Task: estimate the MACE-MPA-0+D3(BJ) (machine-learned potential) result for Al substituting for Cu in chalcopyrite CuGaTe2 (space group I-42d) (1 in 8).
Answer: substitution energy 0.39 eV

Task: estimate the HSEsol result for the (110) surface of NiBiTe (space group Pmn21) (12.7 Å film).
Answer: density of states within about 0.2 eV of the Fermi level 0.462 states/eV per atom